Calculated properties

## tetragonal ZnCo4 (110) (I4/m, #87), 11.8 Å film
DFT (r2SCAN) results
surface energy: 2.7 J/m2

## monoclinic Ca3Li4Si2N6 (C2/m, #12), neutral native N interstitial (N_i), 30-atom cell
hybrid DFT (HSE06) results
computed largest E_g near the Fermi energy: 2.326 eV
computed energy separation between the highest filled and lowest empty states: 2.326 eV
cell spin magnetic moment: 1 μB
largest on-site spin moment: 0.251 μB

## tetragonal SnLaMg (I4/mmm, #139)
SOGGA results
remark: doubtful: it includes the strain energy of another functional's geometry
formation energy: -0.6 eV per atom

## natisite-type TiNa2GeO5
BEEF-vdW results
computed largest E_g near the Fermi energy: 3.405 eV
computed energy separation between the highest filled and lowest empty states: 3.405 eV

## orthorhombic InAuHf (001) (Cmcm, #63), 5.1 Å film
rev-vdW-DF2 results
DOS near E_F (about ±0.2 eV): 0.784 states/eV per atom

## tetragonal Ga3AuSc4 (110) (P4/mmm, #123), 11.8 Å film
DFT (r2SCAN) results
average nearest-neighbor distance: 2.862 Å
vertical distance between the film's topmost and bottommost nuclei: 9.839 Å
minimum distance between any two atoms: 2.753 Å

## tetragonal BiInAu4Sb2 (I4/mmm, #139)
DFT (r2SCAN) results
lattice parameter a: 5.750 Å
c lattice constant: 11.45 Å

## tetragonal americium oxychloride (AmOCl) (P4/nmm, #129), neutral Cl vacancy (V_Cl), 24-atom cell
DFT (r2SCAN) results
remark: doubtful
DOS near E_F (about ±0.4 eV): 0.767 states/eV per atom
spin polarization ratio near the Fermi energy: 100 %

## orthorhombic NiPS (Pca2_1, #29), neutral S vacancy (V_S), 24-atom cell, from the pure elements
PET-OMat-S (machine-learned potential) results
formation energy E_f: 1.6 eV

## rhombohedral Pt2RbS3 (R-3m, #166)
PET-OMat-S+D3(BJ) (machine-learned potential) results
K_0: 36 GPa

## Mn2CoAl (F-43m), Cd substituting for Al, 1 in 8
hybrid DFT (HSE06) results
computed energy separation between the highest filled and lowest empty states: 0.000 eV

## trigonal Co3YLa7 (P3, #143), neutral O interstitial (O_i), 33-atom cell, from the pure elements
mBEEF results
remark: doubtful: it includes the strain energy of another functional's geometry
formation energy E_f: -5.8 eV

## ScPt5Zn4 (P4/mmm)
DFT-PBEsol results
elastic modulus C33: 244.2 GPa
elastic modulus C44: 90.16 GPa
ν_VRH: 0.331
v_L (polycrystal): 4.451 km s⁻¹
isotropic aggregate V_S: 2.238 km s⁻¹
Debye temperature derived from elastic moduli: 306.5 K

## tetragonal AlAuCa (P4/nmm, #129), substitutional Pb impurity at the Al site (Pb_Al), 1 in 8
hybrid DFT (HSE06) results
DOS near E_F (about ±0.4 eV): 0.362 states/eV per atom

## Ba3In2O6 (I4/mmm), Zr substituting for In, 1 in 6
DFT-PBEsol results
substitution energy E_sub: -5.2 eV

## orthorhombic Ni2RhNb (001) (Pmmn, #59), 9.2 Å film
DFT (LDA) results
remark: doubtful: it includes the strain energy of another functional's geometry
surface energy: 2.9 J/m2